Simulation summary

NaMnH3 in Pm-3m, cubic by r²SCAN -> lead of parallel spins over the best other order 48 meV per magnetic atom
C5H3NCl4 in P1, triclinic, ISPIN = 1 by r2SCAN+D4 -> density 1.72 g/cm³
LuAsS in P4/nmm by r²SCAN -> density 7.98 g/cm³, energy above competing phases -1 meV/atom, cohesive energy 5.05 eV/atom, states at Fermi level 0.069 per eV per atom
NaCoS2 in I-42d, tetragonal by GGA-PBE -> density 3.06 g/cm³, energy above competing phases 110 meV/atom, cohesive energy 3.64 eV/atom, states at Fermi level 0.25 per eV per atom